Simulation summary

Bi2 In1 Sr1 in #123 by r2SCAN meta-GGA → unit-cell parameter a 5.045 Å, c-axis length 4.920 Å, density 8.225 g/cm3, mean NN distance 3.524 Å, average distance from In to its 12 nearest neighbors 3.538 Å
Fe6AlGa in Pmmn, 2 + 2 superlattice by r²SCAN+SOC → density of states N(E) averaged over approximately EF ± 0.4 eV 0.751 states/eV per atom, max. atomic spin moment ms 2.515 Bohr magnetons, maximum absolute local orbital moment 0.072 Bohr magnetons
Ga1 In1 O8 V2 in #3, 1 + 1 superlattice by DFT (PBEsol) → calculated band gap 1.59 eV
H1 I1 Se1 Zr1, ultrathin sheet, two layers, turned 180°, Se over I by HSE06+D3 (remark: doubtful) → E_vac − E_VBM 3.23 eV